DFT results

[PBEsol] NiCu2Al3 (space group P4/mmm), (101) surface, 11.2 Å film: vacuum work function = 4.31 eV
[HSEsol] GaCo4Mn3(100) (space group I4/mmm), 7.9 Å slab: vacuum work function = 4.44 eV
[HSE06+D3(BJ)] PtV2Te6 (space group C2/m), sheet, 2 layers: vacuum work function = 5.14 eV
[HSE06] Al2Fe8Si(001) (space group C2/m), 15.8 Å slab (remark: doubtful): vacuum work function = 4.04 eV
[HSE06] ZnRhHfSc(110) (space group P4mm), 9.1 Å slab: vacuum work function = 3.92 eV
[TM] Sr2Pd2Ag (space group P4/mbm), (100) surface, 14.8 Å film: vacuum work function = 2.44 eV
[PBEsol] Al3NiCoRh(11-20) (space group P3m1), 6.1 Å slab: vacuum work function = 4.92 eV
[LDA] Y2SbTe(110) (space group P4/mmm), 12.2 Å slab (remark: doubtful): vacuum work function = 3.39 eV
[r²SCAN] AgV4Te8(001) (space group F-43m), 5.4 Å slab: vacuum work function = 5.13 eV
[rMS-RPBEl] InMgLi2(110) (space group Fm-3m), 11.7 Å slab: vacuum work function = 3.65 eV
[HSE06] YMg2As2, (11-20)-oriented slab, thickness t ≈ 11 Å (ordered-cell indices): vacuum work function = 3.28 eV
[r²SCAN] Nb2YB6, (10-10)-oriented slab, ~14 Å thick ({11-20} of the parent hexagonal lattice), outermost Nb replaced by Cr (remark: doubtful): vacuum work function = 5.27 eV
[HSE06] Pd8MnV2(100) (space group C2/m), 13.2 Å slab (remark: doubtful: the cells may be in different spin or electronic states, so their differences needn't come from the stated change): vacuum work function = 3.94 eV
[LDA] AgCu6 (space group Immm), (110) surface, 8.4 Å film: vacuum work function = 5.12 eV
[r²SCAN] Cu2Sb2Se5, free-standing 2D crystal: vacuum work function = 5.58 eV
[MS1] CuSr2Ba(11-20) (space group R-3m), 6.5 Å slab: vacuum work function = 2.48 eV